Crystal & Space group & Functional & Remark & Formation energy [eV/atom] \\
\hline
CoCu5 & Cmmm, no. 65 & DFT-PBEsol & - & 0.12 \\
ZrTa2Si2 & P4/mbm, no. 127 & vdW-DF-cx & doubtful: it includes the strain energy of another functional's geometry & -0.68 \\
CsKPdGe2 & P-6m2 & TM & - & 0.04 \\
Li4BaSr3P4 & C2/m & DFT (LDA) & - & -1.02 \\